Calculated properties

At the r2SCAN+rVV10 level, Be/O co-substituted wurtzite Al0.75Sc0.25N (8.33% of cation sites Be, 8.33% of anion sites O) (unstressed, disorder represented by a single Al32Sc12Be4N44O4 quasirandom cell) shows a longitudinal acoustic velocity along c (open circuit) of 9.27 km s⁻¹.
At the DFT (PBEsol) level, Y-doped wurtzite AlN with Y on 25% of cation sites, confined to alternate (0001) planes (Al36Y12N48 supercell, zero stress) shows a longitudinal acoustic velocity along c (open circuit) of 8.47 km s⁻¹.
At the DFT-LDA level, Mg and Si co-doped wurtzite Al0.67Sc0.33N (8.33% and 8.33% of cation sites, respectively) (unstressed, disorder represented by a single Al24Sc16Si4Mg4N48 quasirandom cell) shows a longitudinal acoustic velocity along c (open circuit) of 8.27 km s⁻¹.
At the r2SCAN+rVV10 level, wurtzite AlN doped with Hf (6.25% of cation sites), charge-compensated by cation vacancies (2.08% of cation sites) (unstressed, disorder represented by a single Al44Hf3N48 quasirandom cell) shows a longitudinal acoustic velocity along c (open circuit) of 9.62 km s⁻¹.
According to HSE06 hybrid DFT, defective WZ Al0.75Sc0.25N ([V_cation] = 4.17% of cation sites, [V_N] = 4.17% of N sites, mutually compensating) (unstressed, disorder represented by a single Al34Sc12N46 quasirandom cell) has a longitudinal acoustic velocity along c (open circuit) of 8.51 km s⁻¹.
At the r2SCAN+rVV10 level, wurtzite Zn0.67Mg0.33O with Sn on 2.08% of the cation sites and compensating vacancies on 2.08% of the cation sites (stress-free, one quasi-random Zn30Mg16SnO48 cell) (remark: not checked against measurements; linear only in small strains) shows a longitudinal acoustic velocity along c (open circuit) of 6.06 km s⁻¹.
At the DFT-LDA level, Ca and Si co-doped wurtzite AlN (16.7% and 16.7% of cation sites, respectively) ((0001)-oriented film at +2% biaxial strain, single Al32Ca8Si8N48 special quasirandom structure) (remark: not checked against measurements) shows a longitudinal acoustic velocity along c (open circuit) of 9.41 km s⁻¹.
According to DFT-LDA, wurtzite AlN alloyed with Gd at 33.3% of the cation sites ((0001)-oriented film at -1% biaxial strain, single Al32Gd16N48 special quasirandom structure) (remark: not checked against measurements) has a longitudinal acoustic velocity along c (open circuit) of 6.87 km s⁻¹.
At the HSE06 hybrid DFT level, wurtzite ZnO doped with La (12.5% of cation sites), charge-compensated by cation vacancies (6.25% of cation sites) (unstressed, disorder represented by a single Zn39La6O48 quasirandom cell) (remark: not checked against measurements) shows a longitudinal acoustic velocity along c (open circuit) of 5.66 km s⁻¹.
According to r2SCAN+rVV10, Mg and Ta co-doped wurtzite AlN (16.7% and 8.33% of cation sites, respectively) ((0001)-oriented film at -1% biaxial strain, single Al36Mg8Ta4N48 special quasirandom structure) (remark: not checked against measurements) has a longitudinal acoustic velocity along c (open circuit) of 9.14 km s⁻¹.
According to DFT (PBEsol), wurtzite GaN with Ca on 4.17% of the cation sites and Ta on 2.08% of the cation sites (stress-free, one quasi-random Ga45Ca2TaN48 cell) (remark: not checked against measurements) has a longitudinal acoustic velocity along c (open circuit) of 7.53 km s⁻¹.
According to r2SCAN meta-GGA, wurtzite AlN alloyed with Y at 8.33% of the cation sites ((0001)-oriented film at +3% biaxial strain, single Al44Y4N48 special quasirandom structure) (remark: not checked against measurements) has a longitudinal acoustic velocity along c (open circuit) of 9.61 km s⁻¹.